Calculated properties

bare monoclinic HfO2(-111), C atom (in CH3S; bonded to 3 H and S) of reacted MeSH (split into CH3S (on Hf) and H (on O)), coverage 0.76 per nm² by PBEsol ΔSCF on r2SCAN+rVV10 geometries (remark: its lab check passed, but had no case like this; other products may be lower) → C 1s BE (vs. E<sub>vac</sub> of the adsorbate-free surface, one-point calibration to experiment) 290.12 eV